Computed values

free-standing rock-salt (Fm-3m) MgO(100) slab with 7 cation layers, 3×3 cell, bare, 1 Ba_Mg per 79 Å² cell, dopants in the outermost cation layer
functional: r2SCAN+rVV10
remark: not checked against measurements
mean change on doping in the bond vectors of cation layer 7 (counted from the face near the dopants): 0.00 Å